formula  space group  system  method  remark  workfunction [eV]
B11 AgTi(101)  P4/nmm  5.4 Å slab  PBEsol  -  4.03
Al$_{2}$In$_{4}$Sr$_{3}$(010)  C2/m  9.7 Å slab  r²SCAN+D3(BJ)-ATM  -  3.67
TiTaSb  I4/mmm  (100) surface, 4.0 Å film  r²SCAN+SOC  -  4.23
AgAuCaSr  -  (110)-oriented slab, about 8 Å thick, with mercury in place of the outermost silver  MS-PBEl  -  2.69
Cu$_{3}$Co$_{4}$(11-20)  R-3m  4.9 Å slab  r2SCAN  -  4.46
GaInSc$_{4}$N$_{2}$(11-20)  P-6m2  4.8 Å slab  PBEsol  -  3.26
Ga$_{12}$Mn(001)  Im-3  7.5 Å slab  r2SCAN  doubtful  4.10
Al$_{3}$PtTi$_{2}$(010)  Cmmm  12.0 Å slab  LDA  -  4.27
CoFe$_{3}$Mn  -  (010)-oriented slab, thickness t ≈ 8 Å (ordered-cell indices), Pd substitution at the outermost Mn sites  HSE06  doubtful  4.57
WRuNi2  I-4m2  (100) surface, 7.4 Å film  r2SCAN  -  4.72
Ni$_{4}$Sc$_{3}$Y(10-10)  R-3m  6.4 Å slab  r2SCAN  -  3.22
AlNi$_{2}$Tm$_{2}$(100)  Immm  4.1 Å slab  PBEsol  -  3.19
Al$_{5}$S$_{8}$(001)  F-43m  14.7 Å slab  optB88-vdW  -  5.97
Al$_{2}$RhLa  -  (001)-oriented slab, thickness t ≈ 11 Å (ordered-cell indices), Sn substitution at the outermost Al sites  r2SCAN  -  4.20
Ga$_{3}$PdMg$_{2}$(10-10)  P6$_{3}$/mmc  13.6 Å slab  r²SCAN+D3(BJ)  -  3.90
InPd$_{7}$(100)  I4/mmm  7.8 Å slab  SG4  -  4.82
HgI$_{2}$  -  point defect Al$_{Hg}$ in a sheet, 1 out of 8  BEEF-vdW  doubtful  4.96
Sc5Pd4Zn  P4/mmm  (110) surface, 6.9 Å film  HSE06  -  3.65
CdBa(110)  Pm-3m  5.9 Å slab  TASK  -  1.96
PdCoP(100)  P4/nmm  7.1 Å slab  r2SCAN  -  4.79
Ni$_{3}$Pd$_{2}$GeSi$_{3}$(010)  Amm2  21.5 Å slab  vdW-DF3-opt2  -  4.99
IrLa$_{3}$  -  (100)-oriented slab, about 11 Å thick, with yttrium in place of the outermost lanthanum  r2SCAN  -  3.03
Pt$_{2}$TiTa$_{2}$Se$_{10}$  Cm  2D slab, 2-layer-thick film  v2-sregTM  -  5.24
Zn$_{2}$Cu$_{3}$Mg(10-10)  P6$_{3}$/mmc  3.6 Å slab  r2SCAN  doubtful  4.15
AgCo(11-20)  P3m1  4.0 Å slab  r2SCAN  -  4.22
kotulskite (PdTe)  P6$_{3}$/mmc  (10-10) facet, 3.6 Å slab  HSE06  -  4.93
Mn2FeAs  F-43m  (110) surface, 4.0 Å film  HSE06  doubtful  3.90
Cu$_{2}$V$_{3}$(001)  I4/mmm  20.6 Å slab  GAM  -  4.39
L12 Al$_{3}$Dy(111)  -  7.3 Å slab  r2SCAN  -  3.67
Ru$_{5}$Zr$_{4}$Sc(110)  P4/mmm  6.8 Å slab  PBEsol  -  4.43
Sc6GeTe5  C2/m  (010) surface, 6.1 Å film  r2SCAN  -  3.28
Ir$_{2}$O$_{2}$F$_{3}$  -  (001)-oriented slab, ~11 Å thick, indexed on the ordered crystal's axes  HSE03  doubtful: this k-mesh is coarse for a metal  6.39